[r2SCAN meta-GGA] Ca2CrSbO6 (space group P21/c), 121Sb Mössbauer spectrum: Sb Mössbauer isomer shift with respect to InSb = 8.40 mm/s, Sb quadrupole coupling constant = 0.64 mm/s, EFG V_zz (Sb) = -1.47 ×10²¹ V/m², antimony electric field gradient (EFG) asymmetry parameter = 0.47
[r2SCAN meta-GGA] Zr2SbAs (space group P63/mmc), 121Sb Mössbauer effect: Sb Mössbauer isomer shift with respect to InSb = 1.42 mm/s, Sb quadrupole coupling constant = 1.69 mm/s, EFG V_zz (Sb) = -3.85 ×10²¹ V/m², antimony electric field gradient (EFG) asymmetry parameter = 0.00
[r2SCAN meta-GGA] Zr4GaC2Sb (space group P-6m2), 121Sb Mössbauer effect: Sb Mössbauer isomer shift with respect to InSb = 0.02 mm/s, Sb quadrupole coupling constant = 10.70 mm/s, EFG V_zz (Sb) = -24.4 ×10²¹ V/m², antimony electric field gradient (EFG) asymmetry parameter = 0.00
[r2SCAN meta-GGA] YCrSbO6 (space group P-31c), 121Sb Mössbauer effect: Sb Mössbauer isomer shift with respect to InSb = 7.86 mm/s, Sb quadrupole coupling constant = -1.86 mm/s, EFG V_zz (Sb) = 4.25 ×10²¹ V/m², antimony electric field gradient (EFG) asymmetry parameter = 0.00
[r²SCAN+rVV10] Sr2BiSbSe5 (space group Cmc21), 121Sb Mössbauer effect: Sb Mössbauer isomer shift with respect to InSb = -7.15 mm/s, Sb quadrupole coupling constant = 3.22 mm/s, EFG V_zz (Sb) = -7.33 ×10²¹ V/m², antimony electric field gradient (EFG) asymmetry parameter = 0.16
[r2SCAN meta-GGA] magnesium silver antimonide (MgAgSb) (space group Pnma), 121Sb Mössbauer effect: Sb Mössbauer isomer shift with respect to InSb = 0.87 mm/s, Sb quadrupole coupling constant = -6.51 mm/s, EFG V_zz (Sb) = 14.8 ×10²¹ V/m², antimony electric field gradient (EFG) asymmetry parameter = 0.64
[r2SCAN meta-GGA] Sc4AuSbO (space group Cmcm), 121Sb Mössbauer effect: Sb Mössbauer isomer shift with respect to InSb = 1.84 mm/s, Sb quadrupole coupling constant = 2.04 mm/s, EFG V_zz (Sb) = -4.65 ×10²¹ V/m², antimony electric field gradient (EFG) asymmetry parameter = 0.19
[r2SCAN meta-GGA] TlRa2SbO6 (space group Fm-3m), 121Sb Mössbauer spectrum: Sb Mössbauer isomer shift with respect to InSb = 7.67 mm/s, Sb quadrupole coupling constant = 0.00 mm/s
[r2SCAN meta-GGA] nickel diantimonide (NiSb2) (space group Pnnm), 121Sb Mössbauer effect: Sb Mössbauer isomer shift with respect to InSb = -0.91 mm/s, Sb quadrupole coupling constant = -4.81 mm/s, EFG V_zz (Sb) = 11.0 ×10²¹ V/m², antimony electric field gradient (EFG) asymmetry parameter = 0.05
[r2SCAN meta-GGA] CrPd9Sb2 (space group P4/mmm), 121Sb Mössbauer spectrum: Sb Mössbauer isomer shift with respect to InSb = 0.57 mm/s, Sb quadrupole coupling constant = 0.40 mm/s, EFG V_zz (Sb) = -0.90 ×10²¹ V/m², antimony electric field gradient (EFG) asymmetry parameter = 0.00
[r2SCAN meta-GGA] GdTiSbO6 (space group P312), 121Sb Mössbauer effect: Sb Mössbauer isomer shift with respect to InSb = 8.23 mm/s, Sb quadrupole coupling constant = -1.06 mm/s, EFG V_zz (Sb) = 2.42 ×10²¹ V/m², antimony electric field gradient (EFG) asymmetry parameter = 0.00
[r2SCAN meta-GGA] MgPd2Sb (space group P63/mmc), 121Sb Mössbauer effect: Sb Mössbauer isomer shift with respect to InSb = 0.66 mm/s, Sb quadrupole coupling constant = 3.15 mm/s, EFG V_zz (Sb) = -7.19 ×10²¹ V/m², antimony electric field gradient (EFG) asymmetry parameter = 0.00
[r2SCAN meta-GGA] Pd6SnSb (space group P4/mmm), 121Sb Mössbauer effect: Sb Mössbauer isomer shift with respect to InSb = 0.61 mm/s, Sb quadrupole coupling constant = -1.24 mm/s, EFG V_zz (Sb) = 2.84 ×10²¹ V/m², antimony electric field gradient (EFG) asymmetry parameter = 0.00
[r²SCAN+rVV10] BaCd2Sb2 (space group P-3m1), 121Sb Mössbauer effect: Sb Mössbauer isomer shift with respect to InSb = 0.80 mm/s, Sb quadrupole coupling constant = 2.05 mm/s, EFG V_zz (Sb) = -4.68 ×10²¹ V/m², antimony electric field gradient (EFG) asymmetry parameter = 0.00
[r2SCAN meta-GGA] Zr10Ga3Sb3 (space group P-62m), 121Sb Mössbauer spectrum: Sb Mössbauer isomer shift with respect to InSb = 2.16 mm/s, Sb quadrupole coupling constant = -4.39 mm/s, EFG V_zz (Sb) = 10.0 ×10²¹ V/m², antimony electric field gradient (EFG) asymmetry parameter = 0.87
[r2SCAN meta-GGA] Rb2MnSbF6 (space group I4/mmm), 121Sb Mössbauer spectrum: Sb Mössbauer isomer shift with respect to InSb = -8.51 mm/s, Sb quadrupole coupling constant = 33.47 mm/s, EFG V_zz (Sb) = -76.3 ×10²¹ V/m², antimony electric field gradient (EFG) asymmetry parameter = 0.00
[r²SCAN+rVV10] zinc-blende indium(III) antimonide, 121Sb Mössbauer effect: Sb Mössbauer isomer shift with respect to InSb = 0.47 mm/s, Sb quadrupole coupling constant = 0.00 mm/s
[r2SCAN meta-GGA] NiAs-type chromium monoantimonide, 121Sb Mössbauer effect: Sb Mössbauer isomer shift with respect to InSb = 0.84 mm/s, Sb quadrupole coupling constant = -3.10 mm/s, EFG V_zz (Sb) = 7.07 ×10²¹ V/m², antimony electric field gradient (EFG) asymmetry parameter = 0.00
[r2SCAN meta-GGA] LaRu2Sb2 (space group I4/mmm), 121Sb Mössbauer effect: Sb Mössbauer isomer shift with respect to InSb = 1.97 mm/s, Sb quadrupole coupling constant = -7.12 mm/s, EFG V_zz (Sb) = 16.2 ×10²¹ V/m², antimony electric field gradient (EFG) asymmetry parameter = 0.00
[r²SCAN+rVV10] Ca2GaSbSe5 (space group Cmc21), 121Sb Mössbauer effect: Sb Mössbauer isomer shift with respect to InSb = -7.63 mm/s, Sb quadrupole coupling constant = 3.23 mm/s, EFG V_zz (Sb) = -7.36 ×10²¹ V/m², antimony electric field gradient (EFG) asymmetry parameter = 0.27
[r2SCAN meta-GGA] YSbF8 (space group P21/m), 121Sb Mössbauer spectrum: Sb Mössbauer isomer shift with respect to InSb = 10.08 mm/s, Sb quadrupole coupling constant = 2.90 mm/s, EFG V_zz (Sb) = -6.61 ×10²¹ V/m², antimony electric field gradient (EFG) asymmetry parameter = 0.36
[r2SCAN meta-GGA] Ba2SrSbO6 (space group R-3), 121Sb Mössbauer effect: Sb Mössbauer isomer shift with respect to InSb = 8.33 mm/s, Sb quadrupole coupling constant = -0.09 mm/s, EFG V_zz (Sb) = 0.22 ×10²¹ V/m², antimony electric field gradient (EFG) asymmetry parameter = 0.00
[r2SCAN meta-GGA] Gd3Mg2Sb3O14 (space group R-3m), 121Sb Mössbauer spectrum: Sb Mössbauer isomer shift with respect to InSb = 8.22 mm/s, Sb quadrupole coupling constant = 6.74 mm/s, EFG V_zz (Sb) = -15.4 ×10²¹ V/m², antimony electric field gradient (EFG) asymmetry parameter = 0.23
[r²SCAN+rVV10] NaAg2SbCl8 (space group P-1), 121Sb Mössbauer effect: Sb Mössbauer isomer shift with respect to InSb = 2.65 mm/s, Sb quadrupole coupling constant = -1.09 mm/s, EFG V_zz (Sb) = 2.49 ×10²¹ V/m², antimony electric field gradient (EFG) asymmetry parameter = 0.93